Simulation summary

Formula; Space group; System; Functional; Calculated VBM–CBM gap [eV]; experiment
Mo2SSe3; Pmn21; -; r2SCAN+rVV10+SOC; 0.9; -
Nb2Hf3C3N2; -; slab model of the (110) surface, about 9 Å thick (on the ordered crystal's own axes), with B for the outermost C; HSE06 hybrid DFT; 0.0; -
AcLi2RbSb2; C2/m; -; HSE06 hybrid DFT; 1.3; -
Cu2InAlS4; I-42m; -; WC; 0.7; -
AlGa2Zr6; -; slab model of the (10-10) surface, about 13 Å thick (on the ordered crystal's own axes); N12; 0.0; -
AlBa2; C2/m; -; HSE06 hybrid DFT; 0.0; -
TiBaO3; C2/m; -; r2SCAN+D3(BJ)-ATM; 4.1; TiBaO3 (tetragonal, P4mm): band gap = 3.2 eV
BiCoZr3; P21/m; -; HSE06 hybrid DFT; 0.0; -
ZrSe2Cl2; C2/m; -; TASK; 1.8; -
ordered GaSe0.75S0.25; C2/m; ultrathin sheet, 1 layer; rVV10; 1.7; -
Ga2Zn2Ag7(010); Imm2; 5.9 Å film; HSE06 hybrid DFT; 0.0; -
InCuAu; I4mm; -; optB88-vdW; 0.0; -
PtSc6SeS; P-6; -; HSE06 hybrid DFT; 0.0; -
ScPd3Au3; R-3; -; r2SCAN meta-GGA; 0.0; -
BiYO2I2; P4mm; -; r2SCAN+rVV10; 2.2; -
ZnMg2O3; Cmc21; -; PBEsol+D3(BJ); 2.5; -